Mn substituting for Ni (next to 2 Cr, 8 Ni and 2 Sb) in CrNi6Sb in P4/mmm (1 in 24) was studied in r²SCAN, where its cell length a equals 3.648 angstrom, its lattice parameter c equals 7.227 angstrom, its average bond length at the dopant site (12 nearest neighbors) equals 2.599 angstrom and its change in cell volume per atom equals 2.106 %.